First-principles data

OH-terminated α-cristobalite SiO2(101) with 4.9 single Si-OH groups per nm², band of the antisymmetric C-H stretch of CH3 bonded to In (4 modes per cell) at the reacting site after the step Hf-O-H* + InMe3 → Hf-O-InMe2* + CH4 (earlier: HfCl4 binds at O-H and loses Cl as HCl, then H2O replaces the grafted group's Cl with OH, releasing HCl (three times)), computational cell 1.6 nm² in area; r2SCAN+rVV10 (remark: the product may have lower forms); mean length of the bonds involved in the stretch: 1.091 angstrom; Cartesian interatomic force constant along the bond: 30.9 eV/Å²
β-Si3N4(0001) (NH2: 6.0 nm⁻², NH: 6.0 nm⁻²), band of the symmetric N-H stretch of weakly hydrogen-bonded NH2 bonded to Si (one mode per cell) at the reacting site before the step N-HfCl(NH2)2* + NH3 → N-Hf(NH2)3* + HCl (earlier: HfCl4 binds at N-H and loses Cl as HCl, then NH3 replaces the grafted group's Cl with NH2, releasing HCl (twice)), computational cell 1.5 nm² in area; DFT (PBEsol); mean length of the bonds involved in the stretch: 1.022 angstrom
otherwise H-terminated Si(110), band of the Si-H stretch of SiH bonded to Ge and two Si (one mode per cell) beside the reacting site before the step SiH2Cl2(g) → SiHCl2* + H* (at two bonded surface atoms (bare Ge and bare Ge)), computational cell 1.3 nm² in area; rev-vdW-DF2; mean length of the bonds involved in the stretch: 1.511 angstrom
monoclinic HfO2(001) surface after amination, with 3.8 bridging NH2 per nm² and 3.8 bridging OH per nm², band of the symmetric N-H stretch of NH2 bonded to two Hf (2 modes per cell) at the reacting site before the step N-H* + MoO2Cl2 → N-MoO2Cl* + HCl, computational cell 1.1 nm² in area; r2SCAN+rVV10; mean length of the bonds involved in the stretch: 1.014 angstrom; Cartesian interatomic force constant along the bond: 40.9 eV/Å²
ruthenium(0001) carrying a quarter monolayer of oxygen in hcp hollows, (2×2), band of the C-H stretch of CH3 bonded to N (the 3rd highest in wavenumber of 4 such; one mode per cell) at the reacting site after the step Hf(NMe2)4 → Hf(NMe2)3* + NMe2*, computational cell 1.0 nm² in area; rev-vdW-DF2 (remark: the product may have lower forms); mean length of the bonds involved in the stretch: 1.119 angstrom
bare Mo(110), band of the antisymmetric C-H stretch of CH3 bonded to Al and Mo (one mode per cell) at the reacting site after the step AlHMe2 → AlMe2* + H*, 1.1 nm² cell; rev-vdW-DF2 (remark: the product may have lower forms); mean length of the bonds involved in the stretch: 1.104 angstrom